DFT results

[r2SCAN meta-GGA] monoclinic Y2V4Zn3N3 (No. 15): average Bader charge of Y = 1.69 e, average Bader charge of V = 1.12 e, average Bader charge of Zn = -0.83 e, average Bader charge of N = -1.79 e